crystal & system & theory & remark & result \\
\hline
the reaction Zn(Me-amd)(C2H5)* → Zn(C2H5)* + Me-amd* on Ru(0001) & Me-amd: N,N'-dimethylacetamidinate & r²SCAN+rVV10//rev-vdW-DF2 & the same calculation in rev-vdW-DF2 missed its lab check; no saddle, as the path falls straight to the products; a reactant or product has no intact minimum & energy of the proposed path's top relative to the gas-phase reactant -3.69 eV \\
hydroxylated monoclinic HfO2(-111), with 2.3 terminal OH and 2.3 bridging OH per nm² & band of the symmetric C-H stretch of CH3 bonded to N (2 modes per cell) at the reacting site after the step O-H* + SiMe2(NMe2)2 → O-SiMe2(NMe2)* + HNMe2, 1.3 nm² cell & r²SCAN+rVV10 & such values missed their lab check in r2SCAN+rVV10; the product may have lower forms & harmonic wavenumber of the band's lowest mode 2982 cm-1; harmonic wavenumber of the band's highest mode 3000 cm-1; harmonic wavenumber (as seen by a field normal to the surface) 2990 cm-1; harmonic wavenumber (as seen by a field parallel to the surface) 2998 cm-1 \\
amorphous InGaZnO_x (In/Ga/Zn molar ratio 1/4/1) & O atom (bonded to 2 In and 1 Ga; 3.23 Å from the defect) at interstitial H (charge -1; as a hydroxyl; nearest metals Ga at 2.4 Å, Zn at 2.6 Å, In at 2.8 Å, In at 2.9 Å and Ga at 3.2 Å) & LAK on r²SCAN geometries & such values missed their lab check; a learned potential made the glass; metals trap two of the electrons, and in HSE06 such forms are almost never as stable as charge +1 & quadrupole coupling C_Q of ¹⁷O 4.73 MHz \\
polar orthorhombic (Pca21) Hf₀.₅Zr₀.₅O₂ with Cd on 9.38% of the cation sites and compensating vacancies on 4.69% of the O sites & stress-free, one quasi-random Zr15Hf14Cd3O61 cell, uniform polarization reversal with oxygen crossing the cation planes, through Pbcm & GGA-PBEsol & not checked against measurements; the polar phase is strongly distorted; a more distorted form of the stress-free polar phase is lower & switching barrier 178.9 meV per formula unit; energy of the reversed state relative to the start, with the dopants left in place 47.8 meV per formula unit; spontaneous polarization (half the charge switched along c) 71.7 μC/cm² \\
clean C54 TiSi₂(001) surface & surface Ti atom (bonded to 8 Si, and to C of the adsorbate; level with the adsorbate-free surface's top heavy atom) beside intact adsorbed C2H6, coverage 0.64 per nm² & r²SCAN ΔSCF on r²SCAN+rVV10 geometries & its lab check passed, but had no case like this; the thin slab distorts; the surface is metastable, as it has a lower form & core-level Ti 2p3/2 binding-energy shift (relative to the substrate's own line) 0.54 eV; initial-state part of the Ti 2p3/2 shift (relative to the substrate's own line) 0.92 eV; final-state (screening) part of the Ti 2p3/2 shift (relative to the substrate's own line) -0.38 eV \\
ionizing electron–ZrCl₄(OH₂) collision in the gas phase that yields the ZrCl₄ cation, a neutral H₂O fragment and 2 free electrons & - & ωB97M-V//ωB97X-D3(BJ) & not checked against measurements & thermochemical threshold energy at 0 K 11.94 eV \\
gaseous isopropoxodimethylgallium (GaMe2(OiPr)) & C atom (bonded to 3 H and Ga; one of 2 alike), isolated molecule & RPBE ΔSCF on r²SCAN+rVV10 geometries & its lab check passed, but lacked some of these elements & core-level C 1s binding energy (from the vacuum level, calibrated to one measured line) 289.79 eV; core-level C 1s binding-energy shift (relative to C bonded to 4 H in gaseous CH4) -1.05 eV \\
YF₃ (010) & ligand transfer F* + SiCl2(CH3)2 → Cl* + SiFCl(CH3)2, which hands Cl to a top Y atom (originally bonded to 8 F), 1.66 nm² cell & r²SCAN+rVV10 & the saddle covers only a later part of the step & zero-point correction to the activation barrier (from the adsorbed state) 0.01 eV; zero-point correction to the transition-state energy (relative to the separated reactants) 0.03 eV \\